DFT results

At the HSE12s level, Sn2PbFe3 [P6/mmm] (remark: not the ground state; doubtful; without LO-TO splitting) shows a highest zone-center phonon of 233 cm-1.
According to MACE-MPA-0 (machine-learned potential), MoAlGe [P3212] (remark: without LO-TO splitting) has a highest zone-center phonon of 300 cm-1.
According to r2SCAN, Al4InP3As2 [I-4m2] has a volume of 22.4 Å³/atom.
At the MEAM (force field) level, Al2Ni5Co [I4/mmm] shows a volume of 11.4 Å³/atom.